First-principles data

[LDA] Σ19 (116)[1-10] symmetric tilt bicrystal of bcc Mo with Mn at the grain boundary, taking the place of molybdenum atoms, 3.27 solute atoms per square nanometre (remark: the functionals differ on the solute's moment): magnetic moment of the Mn solute = 0.00 μB